Sc in place of one Ni atom 0.7 Å below the Ni-terminated δ-Ni2Si(100) surface (axes b < a < c, Sc relaxes off the site) was studied in BEEF-vdW on rescaled rev-vdW-DF2 geometries (remark: the same calculation in rev-vdW-DF2 missed its lab check on pure metals; run without spin, though it may be magnetic; reference state: a whole plane shifted sideways, so it may depend on the slab's size), where its solute segregation energy (zero at the corresponding site 3.8 Å deep, negative where this site is more stable) equals -0.93 eV. Within DFT (PBEsol), the band of the C-H stretch of CH2 bonded to C and N (the higher in wavenumber of 2 such; one mode per cell) at the reacting site after the step Hf(NEtMe)4 → Hf(NEtMe)3* + NEtMe* on p(2×2) asymmetric-dimer phase of bare Ge(100) (simulation cell of 1.3 nm²) (remark: another conformer than in r2SCAN+rVV10; the product may have lower forms) is found to have an average interatomic distance in the bonds that stretch of 1.109 Å. H at an interstitial site near the interface between the MoS2 monolayer and its amorphous SiO2 overlayer (0.4 Å into monolayer MoS2 from interface 1, bonded to 1 O in charge state +1 and to 1 S in charge state -1) was studied in TASK (remark: one site in one model; includes a wider rearrangement of the stack; its depth differs with its charge; the same calculation in HSE06 missed its lab check), where its CTL (+1/-1) referenced to the VBM of single-layer MoS2 equals 1.49 eV. A Ga atom (bonded to 4 O; 3.80 Å from the defect) at an O vacancy holding two H (charge 0; as two H on metals; the missing O was bonded to 1 Ga and 3 Zn; nearest metals Zn at 2.0 Å, Ga at 2.2 Å, Zn at 2.3 Å, Zn at 2.3 Å and Ga at 3.3 Å) in amorphous gallium zinc oxide with an atomic Ga:Zn ratio of 1:2 was studied in HSE06 on r2SCAN geometries (remark: such values missed their lab check; a learned potential made the glass), where its nuclear quadrupole coupling constant C_Q of ⁷¹Ga equals -15.6 MHz. a freestanding (100)-oriented ZrO2 thin film 6 cation layers thick, cut from the ferroelectric orthorhombic Pca2_1 phase (polarization along c, 1×2 in-plane cell, no adsorbates, 1 Ce-for-Zr substitutions per 51 Å² cell, dopants one cation layer below the surface) was studied in one-shot HSE06 on r2SCAN+rVV10 orbitals and geometries (remark: not checked against measurements), where its Ce incorporation energy per Ce (fluorite CeO2 in, monoclinic ZrO2 out) equals 0.413 eV per Ce. Within ωB97X-D3(BJ), the vapor-phase ligand metathesis of Pt(CH3)2(CO)2 with AlH3 giving PtH(CH3)(CO)2 and AlH2(CH3) is found to have a change in entropy from reactants to products at 298 K and 1 bar of 30.0 J/(mol K) and a zero-point energy correction to the reaction enthalpy of 1.4 kJ/mol. a 4-atom Co cluster on the bare, p(2×2)-reconstructed Si(100) surface with buckled dimers (unreacted adsorbed state) was studied in DFT (PBEsol) (remark: the same calculation in r2SCAN+rVV10 missed its lab check; an atom lies within the surface; may include a change of the surface itself; the two forms lie at unlike depths, so it's no preference of shape; rests on an intact structure that is metastable against reacting with the surface; its magnetic state differs between methods; the flat form isn't level), where its heaped or upright minus flat-lying energy difference equals 3.07 eV. The P interstitial (P_i) in rhombohedral lanthanum aluminium oxide was studied in DD-RSH-CAM (remark: a lower state may be missing; r2SCAN misplaces the host's 4f levels; the host's gap may be too wide; this method missed its lab check), where its E(+1/+3) - E_VBM equals 3.93 eV, its E_CBM - E(+1/+3) equals 2.48 eV, its E(−1/+1) - E_VBM equals 4.45 eV and its E_CBM - E(−1/+1) equals 1.97 eV.